According to r2SCAN molecular dynamics, the recoil ejection of HfBr from the surface of hydroxylated monoclinic HfO2(-111), with 2.3 terminal OH and 2.3 bridging OH per nm², then modified (OH replaced by Br: 3.1 per nm²) (kick along the outward normal to the group HfBr as a whole with ligands that it shared with its neighbours, which has 5 Hf-O, 1 Hf-Br and 1 Br-Hf bonds to the surface and whose Hf lies 2.05 Å below the highest atom, 1.31 nm² cell at 0 K, one trajectory after a recoil of 23.82 eV, the departing fragment being the kicked atoms with any ligands that hung on them, less any that have broken away) has a largest surface-ward force on the departing fragment of 7.78 eV/Å and an elevation gain of the outgoing fragment where the pull-back force peaks of 2.82 angstrom.